First-principles data

We ran r2SCAN+rVV10 on K<sub>4</sub>La<sub>3</sub>NpS<sub>8</sub> (R-3m) and found that its effective density of states at the valence band edge at 300 K is 2.5e+20 cm⁻³, its valence-band separation E<sub>v1</sub> − E<sub>v2</sub> within the VBM spin channel is 0.00 eV and its energy separation between the spin-up and spin-down valence-band maxima is 1.73 eV.
We ran r2SCAN on YZrTaN<sub>3</sub> (P2<sub>1</sub>/m) and found that its ⟨V<sub>Bader</sub>⟩(Y) is 12.4 Å3, its ⟨V<sub>Bader</sub>⟩(Zr) is 11.8 Å3, its ⟨V<sub>Bader</sub>⟩(Ta) is 12.9 Å3 and its ⟨V<sub>Bader</sub>⟩(N) is 12.4 Å3.
We ran r2SCAN+U on Sr<sub>2</sub>La<sub>6</sub>Cu<sub>7</sub>FeO<sub>20</sub> (Pm) and found that its B/G is 2.28, its longitudinal sound velocity v<sub>L</sub> is 5.88 km s⁻¹, its transverse speed of sound is 3.09 km s⁻¹, its average acoustic velocity is 3.46 km s⁻¹, its T<sub>Debye</sub> is 444 K and its κ<sub>ph</sub>,min is 1.2 W m⁻¹ K⁻¹.
We ran HSE06 on MnInAlTe4 (I-4) and found that its calculated smallest direct gap is 2.16 eV and its calculated band gap in the presence of spin-orbit coupling is 1.79 eV.
We ran r2SCAN+rVV10 on Ac4N2Te2S (C2/m) and found that its number of 5s electrons per tellurium atom in filled states is 1.6, its centre of gravity of the occupied Te 5s states with respect to the top of the valence band is -9.96 eV, its number of 5p electrons per tellurium atom in filled states is 4.5, its centre of gravity of the occupied Te 5p states with respect to the top of the valence band is -1.58 eV, its number of 3p electrons per sulfur atom in filled states is 4.5 and its centre of gravity of the occupied S 3p states with respect to the top of the valence band is -2.92 eV.
When RbMnCr<sub>2</sub>O<sub>8</sub> (P-1) is calculated with r2SCAN+U, the convex hull distance ΔE<sub>hull</sub> is 11 meV atom⁻¹ and the calculated density is 3.29 g/cm3.
We ran r2SCAN on Hf<sub>5</sub>Ru<sub>6</sub>Ga (Immm) and found that its mean Bader charge on hafnium atoms is 1.59 e, its mean Bader charge on ruthenium atoms is -1.36 e and its mean Bader charge on gallium atoms is 0.23 e.
When Ba<sub>3</sub>Sr<sub>6</sub>Ca (P2<sub>1</sub>/m) is calculated with r2SCAN, the V<sub>zz</sub>(Ca) is 0.40 ×10²¹ V/m², the asymmetry parameter of the electric field gradient at Ca is 0.50, the unsigned quadrupole coupling constant (QCC) of Ca is 0.391 MHz and the highest zero-field quadrupole resonance frequency of the Ca nuclei is 0.082 MHz.
When CsSnIBr<sub>2</sub> perovskite (P4/mmm) is calculated with r2SCAN+rVV10, the unsigned quadrupole coupling constant (QCC) of Br is 181 MHz and the highest zero-field quadrupole resonance frequency of the Br nuclei is 90.4 MHz.
When the thallium palladium protactinium sulfide TlPdPaS3 (Cmcm, no. 63) is calculated with r2SCAN+rVV10, the number of 5f electrons per protactinium atom in filled states is 1.7, the centre of gravity of the occupied Pa 5f states with respect to the top of the valence band is -1.90 eV, the number of 3p electrons per sulfur atom in filled states is 4.3 and the centre of gravity of the occupied S 3p states with respect to the top of the valence band is -3.54 eV.
When NaPb<sub>2</sub>LaSe<sub>4</sub> (P2/m) is calculated with r2SCAN+rVV10, the electron effective mass is 0.50 m_0.
When Ag2Ga10Sn (Fmmm) is calculated with r2SCAN, the number of 4d electrons per silver atom in filled states is 9.7, the normalized first moment of the occupied Ag 4d projected density of states about E<sub>F</sub> is -5.42 eV, the number of 4s electrons per gallium atom in filled states is 1.2, the normalized first moment of the occupied Ga 4s projected density of states about E<sub>F</sub> is -5.54 eV, the number of 4p electrons per gallium atom in filled states is 1.9 and the normalized first moment of the occupied Ga 4p projected density of states about E<sub>F</sub> is -4.16 eV.
When Cu<sub>10</sub>MgO<sub>2</sub>(PO<sub>4</sub>)<sub>6</sub> (P-1) is calculated with r2SCAN+U, the mean atomic volume is 11.4 A^3/atom.
We ran r2SCAN on MnPt2 (Cmcm) and found that its Fermi-level DOS including spin-orbit effects is 0.61 per eV per atom and its cohesive energy per atom with spin-orbit coupling (SOC) is 5.05 eV per atom.
When tetragonal Mo<sub>2</sub>NiB<sub>2</sub> is calculated with r2SCAN, the ε″ (interband, 0.5 eV) is 65, the ε″ (interband, 0.75 eV) is 42, the ε″ (interband, 1 eV) is 37, the ε″ (interband, 1.25 eV) is 36, the ε″ (interband, 1.5 eV) is 34 and the ε″ (interband, 2 eV) is 24.
When Ba<sub>5</sub>Dy<sub>8</sub>Zn<sub>4</sub>O<sub>21</sub> (I4/m) is calculated with r2SCAN, the electron effective mass is 2.20 m_0.
We ran r2SCAN on CaFeRhAs<sub>2</sub> (I-4m2) and found that its number of 4p electrons per arsenic atom in filled states is 3.9 and its normalized first moment of the occupied As 4p projected density of states about E<sub>F</sub> is -4.38 eV.
When LaScMgZn (P4mm) is calculated with r2SCAN, the ω<sub>p</sub> is 2.74 eV, the r.m.s. Fermi speed is 2.83 ×10⁵ m/s, the interconnect figure of merit ρλ is 21.3 ×10⁻¹⁶ Ω m², the lowest plasma frequency ω<sub>p</sub> is 2.61 eV, the Drude plasma energy (maximum over directions) is 2.81 eV and the ρ × λ (best axis) is 20.3 ×10⁻¹⁶ Ω m².
We ran r2SCAN on Sc<sub>4</sub>ZrIn<sub>3</sub> (I4/mmm) and found that its unsigned quadrupole coupling constant (QCC) of Zr is 5.44 MHz and its highest zero-field quadrupole resonance frequency of the Zr nuclei is 1.63 MHz.
When Na<sub>2</sub>YIO<sub>6</sub> (P2<sub>1</sub>/c) is calculated with r2SCAN, the first-neighbor distance r(I–O) is 1.87 angstrom, the first-neighbor distance r(Y–O) is 2.22 angstrom and the first-neighbor distance r(Na–O) is 2.37 angstrom.
When MgPtTeO6 (P42nm) is calculated with r2SCAN, the energy separation between the two highest valence bands is 0.00 eV.
When C15 TiFe2 (Fd-3m) is calculated with r2SCAN, the ε″ (interband, 0.5 eV) is 27, the ε″ (interband, 0.75 eV) is 45, the ε″ (interband, 1 eV) is 39, the ε″ (interband, 1.25 eV) is 39, the ε″ (interband, 1.5 eV) is 37 and the ε″ (interband, 2 eV) is 32.
We ran r2SCAN on KGa(CO3)2 (R-3) and found that its electron effective mass is 1.00 m_0.
We ran r2SCAN on Sc<sub>2</sub>CrRh<sub>9</sub> (P4/mmm) and found that its Sc 3d PDOS at E<sub>F</sub> (states/eV/Sc atom) is 0.34, its Cr 3d PDOS at E<sub>F</sub> (states/eV/Cr atom) is 0.97 and its Rh 4d PDOS at E<sub>F</sub> (states/eV/Rh atom) is 0.82.
We ran HSE06 on Rb<sub>2</sub>UTaO<sub>6</sub> (Fm-3m) and found that its maximum absolute site-projected moment within U spheres is 0.90 μB.
We ran HSE06 on SrLa<sub>7</sub>Cu<sub>3</sub>ZnO<sub>16</sub> (P1) and found that its maximum absolute site-projected moment within Cu spheres is 0.69 μB.
We ran r2SCAN on Ba<sub>2</sub>Au<sub>6</sub>SiBi (R-3m) and found that its ΔH<sub>f</sub> is -0.56 eV per atom.
When FeTiNbO<sub>6</sub> (P4<sub>2</sub>nm) is calculated with r2SCAN+U, the calculated density is 4.95 g/cm3.
We ran r2SCAN+rVV10 on BaAgCu<sub>2</sub>Cl<sub>6</sub> (P-1) and found that its mean atomic volume is 24.2 A^3/atom.
When PdTeIBr (P-1) is calculated with r2SCAN+rVV10, the mean Bader charge on palladium atoms is -0.03 e, the mean Bader charge on tellurium atoms is 0.58 e, the mean Bader charge on iodine atoms is -0.15 e and the mean Bader charge on bromine atoms is -0.39 e.
We ran r2SCAN+U on Bi<sub>2</sub>FeGaO<sub>6</sub> (P1) and found that its hole effective mass m<sub>h</sub>* at 14° from the (100) normal is 0.98 m_0, its effective mass of holes in a direction inclined at 13° to [01−1] is 1.3 m_0 and its effective mass of holes in a direction inclined at 5° to [011] is 6.4 m_0.
When full-Heusler Ru<sub>2</sub>CrAl (Fm-3m) is calculated with r2SCAN, the perceptual lightness L* is 83, the CIELAB a* is 1, the CIELAB b* is 0.00 and the CIELAB chroma C* is 1.